First-principles data

With N12-SX, we obtain for trigonal BaSi2 (+1.5% biaxial strain in the (11-20) plane, other dimensions held) a density of states within about 0.2 eV of the Fermi level of 0.205 states/eV per atom and a mean Fermi velocity of 6.753 10⁵ m/s. Calculations on ZnPbSi4N2 in P-6m2 with optB88-vdW yield a density of states within about 0.2 eV of the Fermi level of 0.446 states/eV per atom. Calculations on MnNi5 in P-62m with BLYP+SOC yield a density of states within about 0.2 eV of the Fermi level of 1.400 states/eV per atom, a largest spin moment on one atom of 2.952 μB and a largest orbital moment on one atom, in size of 0.044 μB. Calculations on Ti2PdNi3Al2 intermetallic in P3m1 (+2% uniaxial strain along [1-100], other dimensions held) with vdW-DF2 yield a density of states within about 0.2 eV of the Fermi level of 0.767 states/eV per atom. With r2SCAN+D3(BJ), we obtain for 2H-VS2 a density of states within about 0.2 eV of the Fermi level of 0.165 states/eV per atom, a spin polarisation near the Fermi level of -54.90 %, a shear modulus (Hill average) of 31.69 GPa, a Young's modulus (Hill average) of 78.99 GPa, a largest spin moment on one atom of 1.004 μB and a Poisson's ratio (Hill average) of 0.246. Calculations on VCu intermetallic in P4/mmm with r2SCAN meta-GGA yield a density of states within about 0.2 eV of the Fermi level of 1.192 states/eV per atom, a mean Fermi velocity of 3.798 10⁵ m/s, an elastic constant C11 of 247.2 GPa, an elastic constant C12 of 92.93 GPa, an elastic constant C13 of 190.2 GPa and an elastic constant C33 of 204.2 GPa. Calculations on Ti3Fe4In intermetallic in P4/mmm with WC yield a density of states within about 0.2 eV of the Fermi level of 0.762 states/eV per atom. Calculations on TiNbMo6 intermetallic in P4/mmm (+4.5% shear strain between [110] and [001]) with DFT (PBEsol) yield a density of states within about 0.2 eV of the Fermi level of 0.596 states/eV per atom, an energy relative to the unstrained cell of 7.353 meV/atom and a shear stress of 3.314 GPa. Calculations on the yttrium cobalt germanide YCo2Ge2 in I4/mmm with r2SCAN meta-GGA yield a density of states within about 0.2 eV of the Fermi level of 0.516 states/eV per atom. With DFT (PBEsol), we obtain for Hf2Ir2Co2InAl in P-4m2 a density of states within about 0.2 eV of the Fermi level of 0.390 states/eV per atom, a spin polarisation near the Fermi level of 50.54 %, a largest spin moment on one atom of 0.924 μB, a magnetocrystalline anisotropy (positive for an easy axis) of -0.037 meV/atom, a magnetocrystalline anisotropy per volume (positive for an easy axis) of -0.390 MJ/m³ and an orbital moment of the most magnetic element of 0.026 μB. With DFT (PBEsol), we obtain for TiMo2Si3Ge3 in C2 (+2.4% uniaxial strain along [010], other dimensions held) a density of states within about 0.2 eV of the Fermi level of 0.399 states/eV per atom, an energy relative to the unstrained cell of 8.043 meV/atom and a uniaxial stress, positive in tension of 7.219 GPa. Calculations on Au5Ge in C2/m with BEEF-vdW yield a density of states within about 0.2 eV of the Fermi level of 0.265 states/eV per atom.